r2SCAN+rVV10//rev-vdW-DF2 gives CH2CH2OH on Cl-precovered Mo(110) (8.9 Cl/nm²) (1.12 nm² cell) (remark: the same calculation in rev-vdW-DF2 missed its lab check on clean surfaces; the layer rearranges into a higher form than its reference, and a lower one may exist) a formation energy w.r.t. CH4(g) + H2O(g) + H2(g) of 2.78 eV and a ΔE_ads relative to the clean surface (positive = weaker adsorption) of 1.87 eV.

HISS gives N_O near the a-Al2O3/a-InGaZn4O7 interface (2.2 Å into the amorphous InGaZn4O7 from interface 1, at a site bonded to 4 Zn, Fermi level at the VBM of amorphous InGaZn4O7, against N2 molecules and O2 molecules) (remark: one site in one model; not checked against measurements) a defect formation energy in charge state +1 of 3.68 eV, a defect formation energy in charge state 0 of 4.81 eV and a defect formation energy in charge state -1 of 7.14 eV.

r2SCAN+rVV10//rev-vdW-DF2 predicts that BH2 adsorbed on a (111) iridium surface already carrying 1.9 acetylacetonate groups per square nanometer (1.61 nm² cell, acac: acetylacetonate) (remark: the same calculation in rev-vdW-DF2 missed its lab check on clean surfaces) has a formation energy relative to BH3(g) and H2(g) of -2.50 eV.

RPBE//rev-vdW-DF2 predicts that NH2NH on the methylcyclopentadienyl-modified Ru(0001) slab (initial MeCp surface density 1.9 per nm²) (1.59 nm² cell) (remark: the same calculation in rev-vdW-DF2 missed its lab check on clean surfaces) has a formation energy relative to NH3(g) and H2(g) of 1.61 eV.

rev-vdW-DF2 gives Hf(HCl)Cp(NH)Cl2 adsorbed on Hf/N-terminated HfN(100) (remark: this method missed its lab check; an adsorbate's ring lies on the surface, and has nearly left its metal; some starts fell apart, so it may be short-lived) a reaction energy of formation from solid hafnium and the gases CH4, HCl, NH3 and H2 of -2.56 eV.

optB88-vdW//rev-vdW-DF2 predicts that H* on Si-terminated NbSi2(10-12) with I preadsorbed at a coverage of 5.2 nm⁻² (1.53 nm² cell) (remark: the same calculation in rev-vdW-DF2 missed its lab check on clean surfaces) has a formation energy E_f with respect to gaseous H2 of -0.28 eV and a ΔE_ads relative to the clean surface (positive = weaker adsorption) of 0.15 eV.

r2SCAN predicts that an O vacancy in amorphous In-Ga-Sn-Zn oxide (In:Ga:Sn:Zn = 2:1:1:2) (mean over sites, Fermi level at the conduction band minimum, against ½O2) (remark: a learned potential made the glass; not checked against measurements; some of its traps are shallow in r2SCAN, and may ionise in a larger cell) has a formation energy in charge state 0 of 3.68 eV.

optB88-vdW//rev-vdW-DF2 predicts that adsorbed SiH3SiH2 on Si-terminated Mo3Si(110) carrying 4.4 pre-adsorbed Cl per nm² (1.35 nm² cell) (remark: the same calculation in rev-vdW-DF2 missed its lab check on clean surfaces; the layer rearranges into a higher form than its reference, and a lower one may exist; an adsorbate has partly split; an adsorbed state may be short-lived) has a formation energy relative to SiH4(g) and H2(g) of -1.81 eV and a ΔE_ads relative to the clean surface (positive = weaker adsorption) of -0.15 eV.